{"formula": "TiHf4NbC6", "sg": "P3m1", "case": "neutral niobium-on-titanium antisite defect (NbTi), 48-atom cell", "xc": "r2SCAN", "DOS within ~0.4 eV of E_F [states/eV per atom]": 0.190}
{"formula": "Ag2PdSn", "sg": "P-6m2", "xc": "LDA", "DOS within ~0.4 eV of E_F [states/eV per atom]": 0.496}
{"formula": "Sr3HfAl2O9", "sg": "P-3m1", "case": "neutral strontium vacancy defect (VSr) (site 1 of 2), 45-atom cell", "xc": "PBEsol", "DOS within ~0.4 eV of E_F [states/eV per atom]": 0.714}
{"formula": "Ti8AlC4", "sg": "I4/m", "case": "neutral titanium vacancy defect (VTi) (site 2 of 2), 26-atom cell", "xc": "HSE06", "DOS within ~0.4 eV of E_F [states/eV per atom]": 0.406}